| Compound | Space group | System | Theory | Remark | Result |
|---|---|---|---|---|---|
| anatase TiO2 | - | +1% biaxial strain in the (001) plane | PET-MAD-S 1.6+D3(BJ) (machine-learned potential) | - | E_strain 2.067 meV per atom; mean biaxial stress (tension positive) 2.949 GPa |
| MgZnS2 | Cm | +1.2% biaxial strain in the (001) plane | DFT (PBE) | - | E_strain 2.107 meV per atom; mean biaxial stress (tension positive) 1.324 GPa |
| Cu2ZnSnO4 | P-3m1 | -1.6% biaxial strain in the (0001) plane | MACE-MPA-0 (machine-learned potential) | - | E_strain 3.502 meV per atom; mean biaxial stress (tension positive) -2.569 GPa |
| anti-NiAs-type NbN | - | -2% biaxial strain in the (11-20) plane | DFT (r2SCAN) | doubtful: it includes the strain energy of another functional's geometry | E_strain 33.71 meV per atom |